DFT results

Task: estimate the RPBE ΔSCF on r2SCAN+rVV10 geometries result for a surface Co atom (bonded to 7 Si, and to C of the adsorbate; 0.3 Å below the adsorbate-free surface's top heavy atom) beside reacted W(CO)6 (split into C5O5W (on Co and Si) and CO (on Co)) on bare CoSi2(111), ending in a Si-Co-Si trilayer (coverage 0.91 per nm²) (remark: its lab check passed, but had no case like this; its calibration, in a metal, may not carry over; other products may be lower).
Answer: Co 2p3/2 core-level binding energy relative to EF (calibrated against one experimental peak) 779.11 eV

Task: estimate the transition-state theory on r2SCAN+rVV10 result for the reaction Si-H* + MoO2Cl2 → Si-(MoO2Cl2·H)* on hydrogen-terminated silicon (110) surface with one H atom on each topmost Si (in-plane cell area 1.25 nm², pressure of the gas 10 Pa) (remark: this method missed its lab check on sticking probabilities; the product can fall back, so it assumes a further step that takes 1 s; with estimated vibrations).
Answer: log10 of the net turnover frequency in s⁻¹ at 150 °C, neglecting competing reactions -7.6, log10 of the net turnover frequency in s⁻¹ at 250 °C, neglecting competing reactions -8.7, log10 of the net turnover frequency in s⁻¹ at 350 °C, neglecting competing reactions -9.4 and log10 of the net turnover frequency in s⁻¹ at 450 °C, neglecting competing reactions -10.0

Task: estimate the RPBE//rev-vdW-DF2 result for RhSi(102) (Pnma, orthorhombic) (outer planes as cut: Rh/Rh/Si/Rh at depths of 0.0/0.5/1.1/1.4 Å, axes: 5.6 × 3.1 × 6.4 Å) (remark: not checked against measurements).
Answer: electron work function 4.1 eV

Q: What does r2SCAN+rVV10 give for tetragonal P42/nmc ZrO2 with Te substituting 6.25% of the cations (zero stress, one Zr30Te2O64 special quasirandom structure (SQS))?
A: The V per cation is 34.08 Å^3.

Q: What does rev-vdW-DF2 give for the reaction N2H4* → 2 NH2* on Mo(110) precovered with 3.6 Br per nm² (1.12 nm² cell) (remark: this method missed its lab check on clean surfaces' barriers)?
A: The ETS − EIS, with the adsorbed reactant as initial state is 0.32 eV, the reverse barrier referenced to the products adsorbed separately is 2.88 eV and the transition-state destabilisation relative to the clean surface, both energies referenced to the gas (positive = less stable) is 0.03 eV.

Q: What does scalar-relativistic CCSD(T) give for the Zn–Zr pair (neutral atoms, isolated) (lowest-energy state found, with respect to the isolated atoms) (remark: not checked against measurements)?
A: The interatomic potential at 1.5 Å is 17.07 eV, the interatomic potential at 1.6 Å is 11.89 eV, the interatomic potential at 2.2 Å is 1.122 eV, the interatomic potential at 2.4 Å is 0.409 eV and the interatomic potential at 2.6 Å is 0.146 eV.

Q: What does r2SCAN+rVV10 give for one K atom on free-standing pristine hexagonal bilayer SiO2 (remark: not checked against measurements)?
A: The activation energy for penetration of the sheet from the site where it lands is 1.08 eV.

Q: What does r2SCAN ΔSCF give for the nearest metal to an H on metal at an O vacancy holding one H (charge +1) in a-Ga-Zn-O (cation ratio Ga:Zn = 1:2) (remark: not checked against measurements; a learned potential made the glass; without the cell's charged background, about 0.2 eV higher per unit of positive charge; some sites include a lasting rearrangement of the glass)?
A: The ΔEB(Ga 2p) relative to the Ga average in the defect-free film (mean of 4 sites where the atom is Ga) is 0.08 eV, the lower end of the range of Ga 2p binding-energy shifts ΔEb at 4 Ga sites (zero at the Ga mean of the film without defects) is -0.07 eV and the Ga 2p chemical shift with respect to the average Ga 2p binding energy in the defect-free film, highest of 4 sites where that atom is gallium is 0.23 eV.